First-principles data

crystal & space group & method & formation energy [eV/atom] \\
\hline
orthorhombic CuPS & Pnma, #62 & DFT-r2SCAN & -0.30 \\
rhombohedral Au3HgBi2 & R-3m, #166 & DFT-r2SCAN & 0.08 \\